Within LDA on r²SCAN+rVV10 geometries, a free-standing (001) film of 6 cation layers cut from monoclinic (P21/c) Hf0.5Zr0.5O2 (Hf and Zr in alternate planes, 2×1 cell, bare, doped with 1 Si for Hf per 53 Å² cell, dopants in the outermost cation layer at the face with the lower vacuum level before doping) (remark: not checked against measurements; includes a lasting rearrangement of the host) is found to have a dissolution energy of SiO2 (α-cristobalite) with formation of monoclinic HfO2 of -0.566 eV per Si and a vacuum-level offset relative to its undoped value (high-E_vac face minus low-E_vac face, labelled prior to doping) of -0.71 eV.